First-principles data

r2SCAN+rVV10 predicts that a neutral vacant Se site (next to 2 Sb and 1 Sc) in a sheet of ScSbSe2Te (30-atom supercell, elemental reference states) (remark: doubtful: it includes the strain energy of another functional's geometry) has a defect formation energy of 2.4 eV.